Q: What does PBEsol give for a (010)-oriented film of gadolinium monosilicide (≈8-Å-thick layer)?
A: The D(E) averaged from about 0.2 eV below to about 0.2 eV above EF is 0.962 states/eV per atom, the spin polarisation near the Fermi level is -35.55 % and the largest single-site spin moment (m_max) is 7.164 μ_B.

Task: estimate the PBEsol result for hexagonal Ga1 Mg1 Pr1(10-10) [P-62m] (6.4 Å slab).
Answer: D(E) averaged from about 0.2 eV below to about 0.2 eV above EF 2.893 states/eV per atom and largest single-site spin moment (m_max) 2.323 μ_B

Q: What does OFR2 give for a (001) film of LaPdGe2 (about 9 Å thick, with Lu for the outermost La)?
A: The D(E) averaged from about 0.2 eV below to about 0.2 eV above EF is 0.497 states/eV per atom.

Task: estimate the r²SCAN result for a (001) film of Pd8Al (about 8 Å thick, with In for the outermost Al).
Answer: D(E) averaged from about 0.2 eV below to about 0.2 eV above EF 1.131 states/eV per atom

Task: estimate the r²SCAN+SOC result for the (10-10) surface of Ta2NbP3 [R32] (4.9 Å film).
Answer: D(E) averaged from about 0.2 eV below to about 0.2 eV above EF 0.681 states/eV per atom

Q: What does WC give for trigonal Ge2 La1 Pt2 Sc1 [P-3m1]?
A: The D(E) averaged from about 0.2 eV below to about 0.2 eV above EF is 0.385 states/eV per atom.

Task: estimate the mBEEF result for CoNi2Al2 [I4/mmm] (remark: doubtful).
Answer: D(E) averaged from about 0.2 eV below to about 0.2 eV above EF 0.468 states/eV per atom

Q: What does HISS give for tetragonal Ir2 Zr1(0 0 1) [I4₁/amd] (18.5 Å slab)?
A: The D(E) averaged from about 0.2 eV below to about 0.2 eV above EF is 0.513 states/eV per atom.

Task: estimate the r²SCAN result for tetragonal Au5 Cu4 Mg1(1 1 0) [P4/mmm] (9.0 Å slab) (remark: doubtful).
Answer: D(E) averaged from about 0.2 eV below to about 0.2 eV above EF 0.245 states/eV per atom

Q: What does HSE06 give for hexagonal Ba1 P1 Pd1(11-20) [P-6m2] (4.2 Å slab) (remark: doubtful)?
A: The D(E) averaged from about 0.2 eV below to about 0.2 eV above EF is 0.608 states/eV per atom.

Task: estimate the MS0 result for monoclinic Bi5 Sn2 Sr4(0 0 1) [P2/m] (9.9 Å slab).
Answer: D(E) averaged from about 0.2 eV below to about 0.2 eV above EF 0.604 states/eV per atom

Q: What does PBEsol give for cubic Pd2 Sc1 Y1(1 1 0) [Fm-3m] (4.8 Å slab)?
A: The D(E) averaged from about 0.2 eV below to about 0.2 eV above EF is 0.794 states/eV per atom.

Q: What does WC give for hexagonal Ga1 Mn3 [P6₃/mmc] (remark: not the ground state)?
A: The D(E) averaged from about 0.2 eV below to about 0.2 eV above EF is 1.492 states/eV per atom, the spin polarisation near the Fermi level is 63.45 % and the largest single-site spin moment (m_max) is 1.085 μ_B.
In the lab, Ga1 Mn3 (D0_22, I4/mmm) shows an ordered moment of 3.29 μB (for Mn, 2b site, total magnitude, tilted 21 deg from c-axis, neutron diffraction).

Q: What does HSE06 give for monoclinic Al3 Cu7(1 1 0) [C2/m] (14.3 Å slab)?
A: The D(E) averaged from about 0.2 eV below to about 0.2 eV above EF is 0.228 states/eV per atom.

Q: What does optPBE-vdW give for a (110)-oriented film of Cu2 La1 Sb1 Sn1 (~9 Å thick ({100} of the parent tetragonal lattice))?
A: The D(E) averaged from about 0.2 eV below to about 0.2 eV above EF is 0.435 states/eV per atom.

Q: What does PBEsol give for trigonal Al6 Au3 Co1(11-20) [P3m1] (8.5 Å slab)?
A: The D(E) averaged from about 0.2 eV below to about 0.2 eV above EF is 0.323 states/eV per atom.